Calculated properties

- NdInOS in P4/nmm, no. 129, in the NdNaOS lattice: PBEsol calculated band gap Eg 0.0 eV
- Cs2CuInBr6 in I4/mmm: PBE+D3 calculated band gap Eg 0.7 eV